{"compound": "CdZn2Se3", "space_group": "Cmc21", "system": "at the lattice parameters of Zn2CdS3", "method": "LAK", "mh* (harmonic average over directions) [m_e]": 0.391}
{"compound": "Zn2Cd2MgO5", "space_group": "C222", "method": "DFT (r2SCAN)", "remark": "doubtful", "mh* (harmonic average over directions) [m_e]": 2.406}
{"compound": "C5H13Cl3N2Cd", "space_group": "P21", "system": "at the lattice parameters of C5H13Cl3N2Zn", "method": "DFT (LDA)", "mh* (harmonic average over directions) [m_e]": 2.807}
{"compound": "Sb4SSe3Te2", "space_group": "R3m", "system": "-1% biaxial strain in the (0001) plane", "method": "rev-vdW-DF2", "remark": "doubtful: the gap is so narrow that the bands may be inverted", "mh* (harmonic average over directions) [m_e]": 0.516}